Calculated properties

Calculations on the (110) facet of NbTe4Tl3 [I-43m] with r2SCAN+rVV10 yield an E_vac − E_VBM of 5.1 eV. With r²SCAN, we obtain for the (001) facet of ScSe3Tl3 [P21/m] an E_vac − E_VBM of 4.2 eV. Calculations on the (010) facet of LaMoO4 [C2/c] with r2SCAN+U yield an E_vac − E_VBM of 4.7 eV. Calculations on the (130) surface of BaLaAgTe3 [Cmcm] with r²SCAN yield an E_vac − E_VBM of 4.5 eV. Calculations on the (100) surface of Li2SrSnTe4 [I-42m] with r2SCAN+rVV10 yield an E_vac − E_VBM of 6.0 eV. Calculations on the (100) facet of BiP5 [P21/m] with r2SCAN+rVV10 yield an E_vac − E_VBM of 4.4 eV. With r2SCAN+rVV10, we obtain for the (001) surface of KGe3AsP2 [Pnma] an E_vac − E_VBM of 3.2 eV. With r2SCAN+U, we obtain for the (2-21) facet of Na4Ni5O10 [P-1] an E_vac − E_VBM of 4.9 eV. Calculations on the (1-10) facet of BiO5PbV [P-1] with r²SCAN yield an E_vac − E_VBM of 5.3 eV. Calculations on the (010) facet of wurtz-kesterite Li2Se4SnZn with r²SCAN yield an E_vac − E_VBM of 6.2 eV. Calculations on the (001) facet of FeNaNdO6W [P21] with r²SCAN (remark: 4f levels left out) yield an E_vac − E_VBM of 2.8 eV. With r²SCAN, we obtain for the (100) facet of lanthanum tantalate [P4/nbm] an E_vac − E_VBM of 7.1 eV. Calculations on the (001) facet of AgAl5Te8 [P-42m] with r2SCAN+rVV10 yield an E_vac − E_VBM of 4.9 eV. Calculations on the (0001) facet of InScSe2 [R-3m] with r2SCAN+rVV10 yield an E_vac − E_VBM of 4.3 eV. Calculations on the (11-20) surface of LaAlH6 [R-3m] with r²SCAN yield an E_vac − E_VBM of 5.7 eV. Calculations on the (0001) facet of IPb2Sb [R-3m] with r²SCAN yield an E_vac − E_VBM of 4.6 eV. With r²SCAN, we obtain for the (011) facet of gallium arsenate [C2221] an E_vac − E_VBM of 8.2 eV. With r2SCAN+rVV10, we obtain for the (112) facet of AlInSb2 [P-4m2] an E_vac − E_VBM of 5.0 eV. With r2SCAN+rVV10, we obtain for the (1-11) facet of AgP15 [P-1] an E_vac − E_VBM of 5.3 eV. Calculations on the (101) facet of AsNdTe [Pnma] with r²SCAN (remark: 4f levels left out) yield an E_vac − E_VBM of 4.2 eV. Calculations on the (001) facet of zirconium molybdate [C2/m] with r2SCAN+D4 yield an E_vac − E_VBM of 9.2 eV. Calculations on the (100) facet of cerium carbodiimide [C2/m] with r2SCAN+rVV10 yield an E_vac − E_VBM of 3.6 eV. With r2SCAN+U+rVV10, we obtain for the (100) facet of spinel manganese chromite an E_vac − E_VBM of 4.9 eV. Calculations on the (0001) surface of Sb2Si3O9 [P63/m] with r2SCAN+rVV10 yield an E_vac − E_VBM of 5.5 eV. With r2SCAN+rVV10, we obtain for the (11-2) surface of Bi4Sb2S9 [C2/c] an E_vac − E_VBM of 5.3 eV. With r²SCAN, we obtain for the (201) surface of Sr2HfS4 [Pbam] an E_vac − E_VBM of 4.8 eV. With r²SCAN, we obtain for the (110) facet of wurtzite-derived zinc silicon nitride an E_vac − E_VBM of 5.0 eV. Calculations on the (01-1) facet of F9KTe2 [P-1] with r2SCAN+rVV10 yield an E_vac − E_VBM of 8.4 eV. With r²SCAN, we obtain for the (101) facet of Cd2PSb3Si2 [C2] an E_vac − E_VBM of 5.0 eV. Calculations on the (102) facet of Ga2GeMgN4 [I-42m] with r2SCAN+rVV10 yield an E_vac − E_VBM of 5.3 eV. With r2SCAN+rVV10, we obtain for the (102) surface of CdBeS2 [I-42d] an E_vac − E_VBM of 6.5 eV. Calculations on the (100) surface of SnGeS3 [P21/c] with r2SCAN+rVV10 yield an E_vac − E_VBM of 5.6 eV.